| Crystal | Space group | System | Theory | Remark | Substitution energy [eV] |
|---|---|---|---|---|---|
| chalcopyrite zinc tin diarsenide | No. 122 | Ta incorporated on the Zn sublattice (Ta(Zn)), 1/8 substitution | HSE06 hybrid DFT | doubtful: it includes the strain energy of another functional's geometry | 2.50 |
| tetragonal ordered GaP0.5Sb0.5 | No. 122 | Ge incorporated on the P sublattice (Ge(P)), 1/10 substitution | PET-MAD-S 1.6 (machine-learned potential) | - | 0.92 |
| rhombohedral Pd3RhAs8 | No. 148 | Pt incorporated on the Pd sublattice (Pt(Pd)), 1/6 substitution | MS0 | doubtful: it includes the strain energy of another functional's geometry | -0.53 |
| tetragonal Al5RhCa | No. 123 | Pb incorporated on the Al sublattice (Pb(Al)) (12-fold site), 1/20 substitution | DFT-LDA | - | 0.10 |
| LiCa2NTe | P4/mmm | Co substituting for Li, 1 in 6 | AM05 | doubtful: it includes the strain energy of another functional's geometry | 1.88 |
| orthorhombic Sn4AgIr3Ba2 | No. 21 | Al incorporated on the Sn sublattice (Al(Sn)) (site 1 of 3), 1/12 substitution | HSE06 hybrid DFT | - | -0.05 |
| hexagonal Y2CSe | No. 194 | Cl incorporated on the Se sublattice (Cl(Se)), 1/8 substitution | PET-MAD-S 1.6 (machine-learned potential) | - | -0.40 |
| fcc platinum | - | substitutional Ir dopant (Ir(Pt)), 1/27 substitution | DFT (PBEsol) | - | 0.31 |
| cubic double perovskite strontium aluminum niobate | - | Cr incorporated on the Nb sublattice (Cr(Nb)), 1/4 substitution | HSE06 hybrid DFT | - | 5.93 |
| GdAgCu4 | F-43m | Mn substituting for Cu, 1 in 16 | r2SCAN meta-GGA | doubtful: it includes the strain energy of another functional's geometry | 0.35 |
| hexagonal Sc10Sb3Te3 | No. 189 | I incorporated on the Te sublattice (I(Te)), 1/6 substitution | DFT (PBEsol) | - | 1.25 |
| A15 CoV3 | - | As incorporated on the Co sublattice (As(Co)), 1/8 substitution | DFT (PBEsol) | - | -0.71 |
| orthorhombic ordered CdS0.6Se0.4 | No. 71 | Bi incorporated on the S sublattice (Bi(S)) (site 1 of 2), 1/9 substitution | DFT-LDA | doubtful: it includes the strain energy of another functional's geometry | 2.46 |
| orthorhombic AlCuTi | No. 38 | Ag incorporated on the Cu sublattice (Ag(Cu)) (site 2 of 3), 1/12 substitution | PET-OMat-S (machine-learned potential) | - | 0.64 |
| L12 AgPt3 | - | Nb incorporated on the Pt sublattice (Nb(Pt)), 1/24 substitution | HSE06 hybrid DFT | - | -2.50 |
| TiNb2Se6 | - | P incorporated on the Se sublattice (P(Se)) (next to 1 Nb and 2 Ti) in a sheet, 1/18 substitution | DFT (PBEsol) | doubtful | 1.23 |
| tetragonal Ni2PdFeN | No. 123 | C incorporated on the N sublattice (C(N)), 1/6 substitution | DFT-LDA | doubtful: it includes the strain energy of another functional's geometry | 1.95 |
| cubic ScBa2SbO6 | No. 225 | Ge incorporated on the Sb sublattice (Ge(Sb)), 1/4 substitution | optB86b-vdW | doubtful: it includes the strain energy of another functional's geometry | 1.56 |
| orthorhombic Hg3CdSTe3 | No. 38 | Zn incorporated on the Cd sublattice (Zn(Cd)), 1/4 substitution | r2SCAN+rVV10 | - | 0.17 |
| tetragonal Ni4La2GeP3 | No. 115 | Sb incorporated on the Ge sublattice (Sb(Ge)), 1/4 substitution | optB88-vdW | doubtful: it includes the strain energy of another functional's geometry | 0.83 |
| Nb5Si3 | Fmmm | Au substituting for Nb (11-fold site), 1 in 20 | rev-vdW-DF2 | doubtful: it includes the strain energy of another functional's geometry | 1.99 |
| tetragonal PdPt2Ti2 | No. 127 | Ni incorporated on the Pt sublattice (Ni(Pt)), 1/12 substitution | r2SCAN meta-GGA | - | 0.85 |
| tetragonal InAg3Mg4 | No. 123 | Cd incorporated on the In sublattice (Cd(In)), 1/4 substitution | HSE06 hybrid DFT | - | -0.08 |
| tetragonal NbTa2Sb | No. 131 | Ti incorporated on the Nb sublattice (Ti(Nb)), 1/8 substitution | OFR2 | doubtful: it includes the strain energy of another functional's geometry | -0.02 |